At the PBE0-D3(BJ)/SMD//B3LYP-D4 level, the aqueous reaction CH3C(O)OOH + H15FSi10 (SMILES F[SiH]1[SiH]2[SiH2][SiH]3[SiH2][SiH]([SiH2]2)[SiH2][SiH]1[SiH2]3) → CH3COOH + H15FOSi10 (SMILES F[SiH]1O[SiH]2[SiH2][SiH]3[SiH2][SiH]([SiH2]2)[SiH2][SiH]1[SiH2]3) (undissociated molecules at 1 mol/L in pure water, no explicit solvent) (remark: checked against only a few measurements) shows a ΔG of reaction (25 °C) of -475.2 kJ/mol.
At the r²SCAN-D4/SMD//B3LYP-D4 level, the aqueous-phase reaction between H2O and Si(SiH3)3(OSiH3) forming Si(OH)(SiH3)2(OSiH3) and SiH4 (undissociated molecules at 1 mol/L in pure water, no explicit solvent) (remark: checked against only a few measurements) shows a ΔG of reaction (25 °C) of -91.5 kJ/mol.
According to PBE0-D3(BJ)/SMD//B3LYP-D4, the aqueous reaction H2O + SiH(SiH3)(OSiH3)2 → SiH(OH)(OSiH3)2 + SiH4 (undissociated molecules at 1 mol/L in pure water, no explicit solvent) (remark: checked against only a few measurements) has a ΔG of reaction (25 °C) of -111.3 kJ/mol.
According to PBE0-D3(BJ)/SMD//B3LYP-D4, the aqueous-phase reaction between CH3C(O)OOH and SiH3(GeH3) forming CH3COOH and GeH2(OH)(SiH3) (undissociated molecules at 1 mol/L in pure water, no explicit solvent) (remark: checked against only a few measurements) has a ΔG of reaction (25 °C) of -347.1 kJ/mol.
According to LC-ωPBE-D3(BJ)/SMD//B3LYP-D4, the aqueous-phase reaction between B(OH)2(NHBH2) and H2O forming BH2(NH2) and B(OH)3 (undissociated molecules at 1 mol/L in pure water, no explicit solvent) (remark: checked against only a few measurements) has a ΔG of reaction (25 °C) of -45.9 kJ/mol.
At the DLPNO-CCSD(T)/CBS//B3LYP-D4 plus ωB97M-V/SMD solvation level, the aqueous reaction H2O2 + Si(OH)3(SnH3) → H2O + Si(OH)3(OSnH3) (undissociated molecules at 1 mol/L in pure water, no explicit solvent) (remark: checked against only a few measurements) shows a ΔG of reaction (25 °C) of -482.7 kJ/mol.
At the ωB97M-V/C-PCM//B3LYP-D4 level, the aqueous-phase reaction between HF and SnH3(SiH3) forming SiH3F and SnH4 (undissociated molecules at 1 mol/L in pure water, no explicit solvent) (remark: checked against only a few measurements) shows a ΔG of reaction (25 °C) of -92.6 kJ/mol.
According to PBE0-D3(BJ)/SMD//B3LYP-D4, the reaction Si(CH3)3(OSi(OH)3) + H2O2 = Si(CH3)3(OOH) + Si(OH)4 (aqueous, as written) (undissociated molecules at 1 mol/L in pure water, no explicit solvent) (remark: checked against only a few measurements) has a ΔG of reaction (25 °C) of 19.9 kJ/mol.
According to ωB97M-V/SMD//B3LYP-D4, CH3COOH + Si(NH2)3(NHSiH3) → Si(NH2)3(OC(O)(CH3)) + SiH3(NH2) in water (undissociated molecules at 1 mol/L in pure water, no explicit solvent) (remark: checked against only a few measurements) has a ΔG of reaction (25 °C) of -27.1 kJ/mol and a Δ_rE (electronic) of -20.6 kJ/mol.
According to LC-ωPBE-D3(BJ)/SMD//B3LYP-D4, HF + Si(OH)3(OSiF2(OH)) → SiF3(OH) + Si(OH)4 (in water) (undissociated molecules at 1 mol/L in pure water, no explicit solvent) (remark: checked against only a few measurements; the continuum hydrates HF too weakly) has a ΔG of reaction (25 °C) of -18.8 kJ/mol.
According to PBE0-D3(BJ)/SMD//B3LYP-D4, the aqueous-phase reaction between CH3C(O)OOH and SiH(GeH3)(SiH3)2 forming CH3COOH and SiH(GeH3)(SiH3)(OSiH3) (undissociated molecules at 1 mol/L in pure water, no explicit solvent) (remark: checked against only a few measurements) has a ΔG of reaction (25 °C) of -454.1 kJ/mol.
According to PBE0-D3(BJ)/SMD//B3LYP-D4, the aqueous-phase reaction between HF and SiH(OH)(SiH3)2 forming SiHF(OH)(SiH3) and SiH4 (undissociated molecules at 1 mol/L in pure water, no explicit solvent) (remark: checked against only a few measurements; the continuum hydrates HF too weakly) has a ΔG of reaction (25 °C) of -120.4 kJ/mol.
At the DLPNO-CCSD(T)/CBS//B3LYP-D4 plus ωB97M-V/SMD solvation level, the aqueous reaction H2O + SiH(SiH3)2(OSiH3) → Si(OH)(SiH3)2(OSiH3) + H2 (undissociated molecules at 1 mol/L in pure water, no explicit solvent) (remark: checked against only a few measurements) shows a ΔG of reaction (25 °C) of -71.5 kJ/mol.
According to DLPNO-CCSD(T)/CBS//B3LYP-D4 plus ωB97M-V/SMD solvation, the reaction Si(CH3)3(OSi(OH)3) + NH2OH = Si(CH3)3(ONH2) + Si(OH)4 (aqueous, as written) (undissociated molecules at 1 mol/L in pure water, no explicit solvent) (remark: checked against only a few measurements) has a ΔG of reaction (25 °C) of 15.9 kJ/mol.
At the r²SCAN-D4/SMD//B3LYP-D4 level, the reaction H2O2 + [B(OH)4]⁻ = H2O + [B(OH)3(OOH)]⁻ (aqueous, as written) (undissociated molecules at 1 mol/L in pure water, no explicit solvent) (remark: checked against only a few measurements) shows a ΔG of reaction (25 °C) of -16.8 kJ/mol.
According to ωB97M-V/SMD//B3LYP-D4, the reaction between HCl and In(OH)2(OInF2(H2O))(H2O) in water yielding InF2Cl(H2O) and In(OH)3(H2O) (undissociated molecules at 1 mol/L in pure water, no explicit solvent) (remark: checked against only a few measurements) has a ΔG of reaction (25 °C) of -41.2 kJ/mol and a Δ_rE (electronic) of -28.7 kJ/mol.
At the LC-ωPBE-D3(BJ)/SMD//B3LYP-D4 level, H2O2 + Ti(OH)3(OHf(OH)3) → Hf(OH)3(OOH) + Ti(OH)4 (in water) (undissociated molecules at 1 mol/L in pure water, no explicit solvent) (remark: checked against only a few measurements) shows a ΔG of reaction (25 °C) of 16.6 kJ/mol.
According to PBE0-D3(BJ)/SMD//B3LYP-D4, the aqueous-phase reaction between H2O and SiH2(SiH3)2 forming SiH(OH)(SiH3)2 and H2 (undissociated molecules at 1 mol/L in pure water, no explicit solvent) (remark: checked against only a few measurements) has a ΔG of reaction (25 °C) of -34.7 kJ/mol.
At the ωB97M-V/C-PCM//B3LYP-D4 level, the aqueous-phase reaction between H2O2 and SiCl(SiH3)3 forming HCl and Si(OOH)(SiH3)3 (undissociated molecules at 1 mol/L in pure water, no explicit solvent) (remark: checked against only a few measurements) shows a ΔG of reaction (25 °C) of 29.3 kJ/mol.
At the r²SCAN-D4/SMD//B3LYP-D4 level, the aqueous reaction C6H15FSi4 (SMILES F[Si]12C[SiH]3C[SiH](C[SiH](C3)C1)C2) + H2O → C6H17FOSi4 (SMILES C[SiH]1C[SiH]2C[SiH](C1)C[Si](O)(F)C2) (undissociated molecules at 1 mol/L in pure water, no explicit solvent) (remark: checked against only a few measurements) shows a ΔG of reaction (25 °C) of -65.1 kJ/mol.
At the PBE0-D3(BJ)/SMD//B3LYP-D4 level, the aqueous reaction CH3C(O)OOH + H16Si10 (SMILES [SiH2]1[SiH]2[SiH2][SiH]3[SiH2][SiH]1[SiH2][SiH]([SiH2]2)[SiH2]3) → CH3COOH + H16OSi10 (SMILES O1[SiH2][SiH]2[SiH2][SiH]3[SiH2][SiH]1[SiH2][SiH]([SiH2]2)[SiH2]3) (undissociated molecules at 1 mol/L in pure water, no explicit solvent) (remark: checked against only a few measurements) shows a ΔG of reaction (25 °C) of -439.4 kJ/mol.
At the LC-ωPBE-D3(BJ)/SMD//B3LYP-D4 level, the aqueous reaction NH3 + Ti(OH)3(NHTi(OH)3) → Ti(OH)3(NH2) + Ti(OH)3(NH2) (undissociated molecules at 1 mol/L in pure water, no explicit solvent) (remark: checked against only a few measurements) shows a ΔG of reaction (25 °C) of -65.0 kJ/mol.
According to r²SCAN-D4/SMD//B3LYP-D4, the aqueous-phase reaction between HF and GeH2(GeH3)2 forming GeHF(GeH3)2 and H2 (undissociated molecules at 1 mol/L in pure water, no explicit solvent) (remark: checked against only a few measurements; the continuum hydrates HF too weakly) has a ΔG of reaction (25 °C) of -31.8 kJ/mol.
At the ωB97M-V/SMD//B3LYP-D4 level, the aqueous-phase reaction between H2O and Si(OH)(GeH3)(SiH3)2 forming Si(OH)2(GeH3)(SiH3) and SiH4 (undissociated molecules at 1 mol/L in pure water, no explicit solvent) (remark: checked against only a few measurements) shows a ΔG of reaction (25 °C) of -101.6 kJ/mol and a Δ_rE (electronic) of -84.8 kJ/mol.
At the r²SCAN-D4/SMD//B3LYP-D4 level, the aqueous-phase reaction between CH3C(O)OOH and Si(SiH3)2(OSiH3)2 forming CH3COOH and Si(SiH3)(OSiH3)3 (undissociated molecules at 1 mol/L in pure water, no explicit solvent) (remark: checked against only a few measurements) shows a ΔG of reaction (25 °C) of -531.4 kJ/mol.
According to ωB97M-V/SMD//B3LYP-D4, the aqueous reaction H2O + H10O7Si5 (SMILES O[Si]1(O)O[SiH2]O[SiH2]O[SiH2]O[SiH2]O1) → Si(OH)3(OSiH2OSiH2OSiH2OSiH2OH) (undissociated molecules at 1 mol/L in pure water, no explicit solvent) (remark: checked against only a few measurements) has a ΔG of reaction (25 °C) of 24.7 kJ/mol and a Δ_rE (electronic) of -6.2 kJ/mol.
At the LC-ωPBE-D3(BJ)/SMD//B3LYP-D4 level, the aqueous reaction H2O + H8O13Si8 (SMILES O[Si]12O[SiH]3O[SiH]4O[SiH]5O[SiH](O3)O[SiH](O[SiH](O5)O[SiH](O4)O1)O2) → H10O14Si8 (SMILES O[SiH]1O[SiH]2O[SiH]3O[SiH](O1)O[SiH]1O[SiH](O3)O[SiH](O2)O[Si](O)(O)O1) (undissociated molecules at 1 mol/L in pure water, no explicit solvent) (remark: checked against only a few measurements) shows a ΔG of reaction (25 °C) of 25.1 kJ/mol.
According to DLPNO-CCSD(T)/CBS//B3LYP-D4 plus ωB97M-V/SMD solvation, the aqueous-phase reaction between CH3C(O)OOH and Si(CH3)(OSiH3)3 forming CH3COOH and Si(OCH3)(OSiH3)3 (undissociated molecules at 1 mol/L in pure water, no explicit solvent) (remark: checked against only a few measurements) has a ΔG of reaction (25 °C) of -333.3 kJ/mol.
At the DLPNO-CCSD(T)/CBS//B3LYP-D4 plus ωB97M-V/SMD solvation level, the aqueous reaction HBr + Ti(OH)3(OTi(OH)3) → TiBr(OH)3 + Ti(OH)4 (undissociated molecules at 1 mol/L in pure water, no explicit solvent) (remark: checked against only a few measurements) shows a ΔG of reaction (25 °C) of -18.9 kJ/mol.
At the r²SCAN-D4/SMD//B3LYP-D4 level, the aqueous-phase conversion of H3PO4 and SiF3(OAs(OH)2) to SiF3(OP(O)(OH)2) and As(OH)3 (undissociated molecules at 1 mol/L in pure water, no explicit solvent) (remark: checked against only a few measurements) shows a ΔG of reaction (25 °C) of 18.5 kJ/mol.
According to LC-ωPBE-D3(BJ)/SMD//B3LYP-D4, the aqueous reaction H3PO4 + SiH2(SiH3)2 → P(O)(OH)2(OSiH2SiH3) + SiH4 (undissociated molecules at 1 mol/L in pure water, no explicit solvent) (remark: checked against only a few measurements) has a ΔG of reaction (25 °C) of -59.5 kJ/mol.
According to r²SCAN-D4/SMD//B3LYP-D4, the aqueous-phase reaction between CH3C(O)OOH and SiH(OH)(NH2)(SiH3) forming CH3COOH and Si(OH)2(NH2)(SiH3) (undissociated molecules at 1 mol/L in pure water, no explicit solvent) (remark: checked against only a few measurements) has a ΔG of reaction (25 °C) of -436.1 kJ/mol.